Calculated properties

At the r2SCAN+rVV10 level, the point defect V_Hf⁰ (site 2 of 2) in C4 Hf3 Nb1 in R3̄m (32-atom cell, chemical potentials of the pure elements) shows a defect formation energy of 9.47 eV.